| Formula | Symmetry | Theory | Result | experiment |
|---|---|---|---|---|
| monazite-type bismuth(III) arsenate | - | DFT-r2SCAN | density 7.14 g/cm³; energy above competing phases -135 meV/atom; cohesive energy 4.18 eV/atom | density 7.14 g/cm³ (monoclinic, 298 K) |
| Pb2Cs2O3 | I2_13 | DFT-r2SCAN | density 6.37 g/cm³; energy above competing phases -52 meV/atom; cohesive energy 3.61 eV/atom | - |
| HgHf2TiS6 | R-3 | r²SCAN+rVV10 | density 4.73 g/cm³; energy above competing phases 103 meV/atom; cohesive energy 5.19 eV/atom | - |
| TcMo4P5 | P-6m2 | DFT-PBEsol | density 7.53 g/cm³; states at Fermi level 0.41 per eV per atom | - |
| Re2P | Pnma | DFT-r2SCAN | density 16.37 g/cm³; energy above competing phases -54 meV/atom; cohesive energy 6.46 eV/atom; states at Fermi level 0.42 per eV per atom | density 16.4 g/cm³ (C23 type, X-ray density, X-ray powder diffraction) |
| clinopyroxene ScNaGe2O6 | - | DFT-r2SCAN | density 4.13 g/cm³; energy above competing phases -29 meV/atom; cohesive energy 5.42 eV/atom | - |
| Nb2CCl2 | R-3m | optB86b-vdW | density 5.34 g/cm³; states at Fermi level 0.284 per eV per atom | - |
| thallium hexachlorostannate (Tl2SnCl6) | Fm-3m | r²SCAN+rVV10 | density 5.11 g/cm³; energy above competing phases -81 meV/atom; cohesive energy 3.09 eV/atom | - |
| MnY2KO5 | Immm | r²SCAN+U | density 4.82 g/cm³ | - |
| Tl3SbO3 | P-3m1 | r²SCAN+rVV10 | density 7.94 g/cm³; energy above competing phases 81 meV/atom; cohesive energy 3.57 eV/atom | - |
| Ruddlesden-Popper Al2La2SrO7 | I4/mmm | DFT-r2SCAN | density 6.10 g/cm³; energy above competing phases 5 meV/atom; cohesive energy 6.57 eV/atom | - |
| Ru2CsP2 | I4/mmm | r²SCAN+rVV10 | density 5.87 g/cm³; energy above competing phases -81 meV/atom; cohesive energy 4.98 eV/atom; states at Fermi level 0.47 per eV per atom | - |
| Hg2YLu | Fm-3m | DFT-r2SCAN | density 11.24 g/cm³; energy above competing phases 2 meV/atom; cohesive energy 2.89 eV/atom; states at Fermi level 0.62 per eV per atom | - |
| InNaTe2O8 | C2/m | DFT-r2SCAN | density 5.26 g/cm³; energy above competing phases 143 meV/atom; cohesive energy 3.80 eV/atom | - |
| lithium metatitanate (Li2TiO3) | C2/m | r²SCAN+rVV10 | density 3.49 g/cm³; energy above competing phases -62 meV/atom; cohesive energy 5.70 eV/atom | Li2TiO3 (C2/c): density 3.46 g/cm³ |
| TiGeTe | P4/nmm | DFT-r2SCAN | density 6.32 g/cm³; cohesive energy 4.23 eV/atom; states at Fermi level 0.301 per eV per atom | - |